{"compound": "LiMn4CrO6", "space_group": "C2", "method": "r2SCAN+U", "net spin moment [μB per atom]": 0.2}
{"compound": "cubic barium fluorosilicate (BaSiF6)", "space_group": "F-43m", "method": "PBE0", "net spin moment [μB per atom]": 0.0}
{"compound": "NaFeAs2O7", "space_group": "C2", "method": "r2SCAN+U", "net spin moment [μB per atom]": 0.0}
{"compound": "Al2Si2O5F4", "space_group": "P1", "method": "DFT-r2SCAN", "net spin moment [μB per atom]": 0.0}
{"compound": "tetragonal Cd2 Cu1 In1 S4", "space_group": "I-42m", "method": "r2SCAN+rVV10", "net spin moment [μB per atom]": 0.0}
{"compound": "triclinic Fe2 Li2 O8 W1", "space_group": "P1", "method": "r2SCAN+U", "net spin moment [μB per atom]": 0.0}
{"compound": "orthorhombic Ba5 Ga1 Pt5", "space_group": "Amm2", "method": "DFT-r2SCAN", "net spin moment [μB per atom]": 0.0}
{"compound": "Os2OCl8", "space_group": "P-1", "method": "r2SCAN+rVV10", "net spin moment [μB per atom]": 0.0}